With r2SCAN+rVV10, we obtain for amorphous Al44Hf24Si21Y11 oxynitride with 44% N (remark: a learned potential made the glass) a mass density ρ$_m$ of 5.230 g/cm³, an elastic modulus of 154 GPa, a cation coordination number (mean) of 4.77, a mean nearest-neighbour bond distance of 1.969 Å and a per-atom formation energy of -2.46 eV atom⁻¹.
With r2SCAN meta-GGA, we obtain for amorphous Hf59La32Sr9 oxide (remark: a learned potential made the glass) a static k value of 19.9.
With r2SCAN with HSE06's shift, we obtain for melt-quenched amorphous In$_{0.94}$Si$_{0.06}$O$_{1.53}$ (remark: a learned potential made the glass) a refractive index at 633 nm of 2.112.
With r2SCAN with HSE06's shift, we obtain for melt-quenched amorphous Si$_{0.42}$Sb$_{0.05}$Te$_{0.45}$S$_{0.08}$ (remark: a learned potential made the glass; this method failed a lab check: Tauc gap, between like materials) a calculated Tauc gap of 1.21 eV.